Calculated properties

crystal; symmetry; case; method; result
K2CdSiTe4; I-42m; +3% biaxial strain in the (110) plane; MS1; computed minimum direct energy gap 1.643 eV
SnAlF5; Immm; -; DFT-HSE06; "computed minimum direct energy gap 5.376 eV; median optical excitation energy 9.608 eV"
PdSiSe3; C2/m; +2% uniaxial strain along [100], other dimensions held; GW (G0W0 from r2SCAN); computed minimum direct energy gap 2.355 eV
Pb4Hf3O10; I4/mmm; -; mTASK; computed minimum direct energy gap 3.607 eV